Simulation summary

With r²SCAN, we obtain for S substituting for Si at the Σ9 (221)[1-10] symmetric tilt grain boundary in fluorite CoSi2 (solute at the Si site with the most free volume, 1 atom per 1.27 nm²) (remark: not checked against measurements) a solute segregation energy, referenced to a substitutional site in bulk CoSi2 (negative values favour segregation) of -0.02 eV.